Calculated properties

intermetallic Mg$_2$Sc$_3$Pd$_4$, thin (0001)-oriented layer, thickness: approx. 9 Å, indexing: ordered cell, substitution: Zr for outermost Sc by r²SCAN -> average DOS within approximately ±0.2 eV of the Fermi level 0.857 states/eV per atom
Ti2PdSi2 (space group P4/mbm), (100) surface, 9.3 Å film by optB86b-vdW -> average DOS within approximately ±0.2 eV of the Fermi level 0.868 states/eV per atom
ordered CdS$_{0.25}$Se$_{0.75}$ (010) (space group C2/m), 5.9 Å thick by r2SCAN+SOC -> average DOS within approximately ±0.2 eV of the Fermi level 0.300 states/eV per atom
tetragonal BaPdGeSi2 (space group I4mm), (100)-oriented surface, film 8.8 angstroms in thickness by PBEsol (remark: doubtful) -> average DOS within approximately ±0.2 eV of the Fermi level 0.393 states/eV per atom
intermetallic Au$_2$AgIn (100) (space group I$\bar{4}$m2), 6.1 Å thick by HSE06 -> average DOS within approximately ±0.2 eV of the Fermi level 0.304 states/eV per atom
intermetallic La$_2$CoAg (010) (space group P2$_1$/m), 4.5 Å thick by r²SCAN (remark: doubtful) -> average DOS within approximately ±0.2 eV of the Fermi level 0.598 states/eV per atom
TiSnSSe$_3$ (space group Pm) by r2SCAN+D3(BJ) -> average DOS within approximately ±0.2 eV of the Fermi level 0.219 states/eV per atom
LaIrGe$_2$Si (100) (space group I4mm), 6.6 Å thick by r²SCAN (remark: doubtful) -> average DOS within approximately ±0.2 eV of the Fermi level 0.382 states/eV per atom
titanium vanadium germanide (TiVGe) (space group I4/mmm) by v2-sregTM -> average DOS within approximately ±0.2 eV of the Fermi level 0.554 states/eV per atom
intermetallic TiCoAl$_2$ (11$\bar{2}$0) (space group R$\bar{3}$m), 6.9 Å thick by PBEsol -> average DOS within approximately ±0.2 eV of the Fermi level 1.105 states/eV per atom, near-E$_F$ spin polarization -16.74 %, maximum local spin moment 1.181 Bohr magnetons
intermetallic RhCo$_5$Ni (space group R3m) by r²SCAN -> average DOS within approximately ±0.2 eV of the Fermi level 0.885 states/eV per atom, near-E$_F$ spin polarization -67.70 %, maximum local spin moment 2.048 Bohr magnetons
intermetallic Sc$_2$Au$_3$Ag (space group P4mm) by HSE06 -> average DOS within approximately ±0.2 eV of the Fermi level 0.283 states/eV per atom
intermetallic MoCu (110) (space group P4/mmm), 5.4 Å thick by LDA -> average DOS within approximately ±0.2 eV of the Fermi level 1.441 states/eV per atom
intermetallic Ta$_4$Ru$_3$Al (110) (space group P4/mmm), 8.5 Å thick by r2SCAN+D3(BJ)-ATM (remark: doubtful) -> average DOS within approximately ±0.2 eV of the Fermi level 0.493 states/eV per atom
intermetallic Nb$_2$V$_3$Mo$_2$ (0001) (space group R$\bar{3}$m), 18.7 Å thick by PBEsol -> average DOS within approximately ±0.2 eV of the Fermi level 1.194 states/eV per atom
intermetallic V$_3$Mo, thin (100)-oriented layer, thickness ≈ 9 Å, indexed as {100} in the underlying cubic cell, Ta substituted for the outermost V by HISS -> average DOS within approximately ±0.2 eV of the Fermi level 0.771 states/eV per atom
platinum indium fluoride (PtInF$_6$) (space group C2/m), two-dimensional (2D) nanosheet, number of layers: 1 by PBEsol (remark: doubtful: the average over energy may be far from the value at the Fermi level itself, and can even change the other way) -> average DOS within approximately ±0.2 eV of the Fermi level 0.642 states/eV per atom
intermetallic Mo$_2$CoNi (100) (space group I4/mmm), 3.7 Å thick by PBEsol (remark: doubtful) -> average DOS within approximately ±0.2 eV of the Fermi level 1.077 states/eV per atom
intermetallic Zr$_2$Rh$_2$Ag (100) (space group P4/mbm), 7.5 Å thick by r²SCAN (remark: doubtful) -> average DOS within approximately ±0.2 eV of the Fermi level 0.849 states/eV per atom
intermetallic NbRhCoGa (110) (space group F$\bar{4}$3m), 8.6 Å thick by PBEsol -> average DOS within approximately ±0.2 eV of the Fermi level 0.840 states/eV per atom, near-E$_F$ spin polarization 2.42 %, maximum local spin moment 0.384 Bohr magnetons
rubidium oxide (RbO$_3$) (space group P2$_1$/c), (010) slab, 8.5 Å thick by PBEsol -> average DOS within approximately ±0.2 eV of the Fermi level 0.697 states/eV per atom
MgLa2Y (space group C2/m), (100) surface, 5.2 Å film by PBEsol -> average DOS within approximately ±0.2 eV of the Fermi level 1.709 states/eV per atom
NbW8 (space group I4/mmm), (100) surface, 19.0 Å film by PBEsol -> average DOS within approximately ±0.2 eV of the Fermi level 0.601 states/eV per atom
intermetallic Sr$_2$Pt$_2$In (100) (space group C2/c), 9.9 Å thick by r2SCAN+D3(BJ)-ATM -> average DOS within approximately ±0.2 eV of the Fermi level 0.490 states/eV per atom
intermetallic Fe$_3$PdNi$_6$ (010) (space group P2$_1$/m), 8.1 Å thick by HSE06 -> average DOS within approximately ±0.2 eV of the Fermi level 0.243 states/eV per atom, near-E$_F$ spin polarization -4.16 %, maximum local spin moment 3.423 Bohr magnetons
intermetallic AuBi (space group Fddd) by r²SCAN (remark: doubtful) -> average DOS within approximately ±0.2 eV of the Fermi level 0.413 states/eV per atom
lanthanum copper iridium germanide (LaCuIrGe$_2$) (space group I$\bar{4}$m2) by PBEsol -> average DOS within approximately ±0.2 eV of the Fermi level 0.648 states/eV per atom, G$_{Hill}$ 41.72 GPa, VRH-averaged elastic modulus E 112.4 GPa, second-order elastic constant C$_{11}$ 183.5 GPa, second-order elastic constant C$_{12}$ 74.54 GPa, second-order elastic constant C$_{13}$ 103.1 GPa
CsCl-type CaHg (110), 13.1 Å thick by PBEsol -> average DOS within approximately ±0.2 eV of the Fermi level 0.582 states/eV per atom
Sr5CaZn6 (space group Cmmm), (010) surface, 8.0 Å film by r²SCAN -> average DOS within approximately ±0.2 eV of the Fermi level 0.899 states/eV per atom
intermetallic BaMgPdAl (space group R3m) by PBEsol -> average DOS within approximately ±0.2 eV of the Fermi level 0.827 states/eV per atom, ⟨v$_F$⟩ 4.220 10⁵ m/s, G$_{Hill}$ 16.41 GPa, VRH-averaged elastic modulus E 43.22 GPa, second-order elastic constant C$_{11}$ 86.50 GPa, second-order elastic constant C$_{12}$ 33.19 GPa
IrPtGe4, (110) film, about 8 Å thick, with Pd for the outermost Ir by TM -> average DOS within approximately ±0.2 eV of the Fermi level 0.394 states/eV per atom
vanadium selenide (V$_3$Se$_4$) (space group C2/m), (010) slab, 8.3 Å thick by HSE06 (remark: not the ground state) -> average DOS within approximately ±0.2 eV of the Fermi level 0.104 states/eV per atom, near-E$_F$ spin polarization -15.25 %, maximum local spin moment 2.276 Bohr magnetons